{"compound": "antiparallel ZrSe2 bilayer undergoing an interlayer translation from the AbC AcB to the AbC BaC registry", "system": "under 8 GPa of vertical compressive stress, atomic planes lettered upward, capitals mark anions", "method": "optB86b-vdW", "remark": "not checked against measurements; sensitive to the choice of valence shells", "energy of a shear domain wall (Frenkel-Kontorova model) [eV/nm]": 1.308, "energy of a tensile domain wall (Frenkel-Kontorova model) [eV/nm]": 2.058, "width of a tensile domain wall (Frenkel-Kontorova model) [nm]": 3.21}
{"compound": "a-Al2O3 slab with 7.2 surface OH per nm²", "system": "reaction [C4H4N]* + MoCl5 → Cl* + [C4H4N]MoCl4 at a full inhibitor layer of pyrrole (bound by pyrrole + OH* → C4H4N* + H2O; 2.7 per nm²), less one molecule per cell,, cell footprint 1.11 nm²", "method": "rev-vdW-DF2//r²SCAN+rVV10", "remark": "not checked against measurements; in the adsorbed product the ligand only bridges to the surface; one patch of a glass that a learned potential made; the slab has a lower form", "reaction energy (from the separated reactants to the adsorbed products) [eV]": -1.02}
{"compound": "an adlayer of atomic C on Rh(211)", "system": "1.07 nm² cell", "method": "rev-vdW-DF2", "work function (0.9 per nm²) [eV]": 5.18, "mean Bader charge per adsorbate (0.9 per nm²) [e]": -0.52, "work function (3.7 per nm²) [eV]": 5.23, "mean Bader charge per adsorbate (3.7 per nm²) [e]": -0.51}
{"compound": "gaseous Co(SiCl3)(CO)4⁺", "system": "doublet, cation of: tetracarbonyl(trichlorosilyl)cobalt", "method": "ωB97X-D3(BJ)", "Hirshfeld charge on the Co atom [e]": 0.04, "Hirshfeld charge on the trichlorosilyl ligand [e]": 0.15, "least positive Hirshfeld charge on one carbonyl ligand [e]": 0.19, "most positive Hirshfeld charge on one carbonyl ligand [e]": 0.21, "Hirshfeld spin population on the Co atom": 1.01, "Hirshfeld spin population on the trichlorosilyl ligand": -0.07}
{"compound": "N2H4 adsorbed on Ru(0001) precovered with 1.3 PhEt per nm²", "system": "1.59 nm² cell, PhEt: ethylbenzene", "method": "r²SCAN+rVV10//rev-vdW-DF2", "remark": "the same calculation in rev-vdW-DF2 missed its lab check on clean surfaces; the clean surface's cell may differ in width", "change in adsorption energy from the clean surface (positive if weaker) [eV]": 0.43}
{"compound": "In-Ga-Zn oxide (amorphous, 2:1:1 metal atomic ratio)", "system": "In atom (bonded to 6 O; 3.71 Å from the defect) at an O vacancy (charge 0; the missing O was bonded to 2 In, 1 Ga and 1 Zn; nearest metals Ga at 1.7 Å, In at 2.0 Å, In at 2.2 Å, Zn at 2.2 Å and Zn at 3.1 Å)", "method": "r2SCAN", "remark": "such values missed their lab check, which had only other elements; a learned potential made the glass; it may ionize in a larger cell", "quadrupole coupling C_Q of ¹¹⁵In [MHz]": -267, "field-gradient asymmetry η": 0.61}
{"compound": "gas-phase ion-pair formation e⁻ + SnMe3(OSiH3) → SnMe3⁺ + SiH3O⁻ + e⁻", "method": "B2GP-PLYP-D3(BJ)//ωB97X-D3(BJ)", "remark": "not checked against measurements", "thermochemical threshold energy at 0 K [eV]": 7.55}
{"compound": "InAs:Se (F-43m, N_Se = 2.8×10²⁰ cm⁻³, 1.56% of As sites)", "system": "neutral dopant repeated periodically, cell clamped at the dopant-free r2SCAN+rVV10 lattice, SO coupling ignored", "method": "TASK on r²SCAN geometries", "remark": "not checked against measurements", "Fermi level above the conduction band edge (undoped host with as many electrons in rigid bands) [eV]": 1.131, "density of states at the Fermi level (undoped host with as many electrons in rigid bands) [per eV per cm³]": 1.2e+21}
{"compound": "Y adatom on a free-standing 1T-SnS2 monolayer containing a single top-layer S vacancy", "system": "adatom binding site reached from the lower side", "method": "r²SCAN+rVV10", "Bader charge of Y [e]": 1.82, "Hirshfeld moment of Y [μB]": 0.05, "net spin moment [μB]": 1, "shortest Y-S distance [Å]": 2.52, "shortest Y-Sn distance [Å]": 3.03}
{"compound": "CHOH* → COH* + H* on Al/Sc-terminated Al3Sc(111)", "method": "harmonic transition-state theory on r²SCAN+rVV10//rev-vdW-DF2", "remark": "the same calculation in rev-vdW-DF2 missed its lab check on barriers", "log10 of the forward rate constant in s⁻¹ (200 °C)": -0.8, "log10 of the forward rate constant in s⁻¹ (300 °C)": 1.8, "log10 of the forward rate constant in s⁻¹ (400 °C)": 3.6, "log10 of the backward rate constant in s⁻¹ (300 °C, per site at unit coverages)": 6.4}
{"compound": "ruthenium aluminide", "space_group": "Pm-3m, no. 221", "system": "ruthenium antisite on the aluminum site", "method": "PBEsol + dilute-defect thermodynamics", "remark": "not checked against measurements; uses lower magnetic states in which it wasn't relaxed", "effective (Arrhenius) formation energy at 300 °C (stoichiometric crystal) [eV]": 1.15, "effective (Arrhenius) formation energy at 300 °C (0.2 at.% excess Al) [eV]": 2.29, "effective (Arrhenius) formation energy at 300 °C (0.2 at.% excess Ru) [eV]": 0.00}
{"compound": "bare Ru(0001) against SiOCH (modelled by methylated amorphous SiO2 with 2.8 Si-CH3 and 1.4 OH per nm²)", "system": "initial uptake of RuO4 after the inhibitor trimethylamine (100 Pa; a full layer wherever it stays), 10 Pa precursor partial pressure", "method": "transition-state theory on r²SCAN+rVV10 (no better than guessing on published processes)", "remark": "this method missed its lab check on sticking probabilities; first steps on ideal surfaces, not a film's selectivity; one patch of a glass that a learned potential made; the slab may have a lower form; this approach missed its lab check on selectivity; uptake on Ru(0001) may be too high; uptake on SiOCH may be too low", "log10 of the uptake rate on Ru(0001) over that on SiOCH (150 °C)": 13.2, "log10 of the uptake rate on Ru(0001) over that on SiOCH (250 °C)": 11.5, "log10 of the uptake rate on Ru(0001) over that on SiOCH (350 °C)": 10.2}